Simulation summary

Within DFT (PBEsol), Cu2ZnSnO4 (space group P-3m1) (+0.75% biaxial strain in the (0001) plane) is found to have an a-axis length of 3.271 Å, a lattice parameter c of 11.38 Å, a density ρ of 5.905 g/cm³, a mean nearest-neighbour distance of 1.886 Å, a shortest bond length from O to its first coordination sphere of 1.760 Å and a distance from O to its farthest first-shell neighbor of 1.872 Å.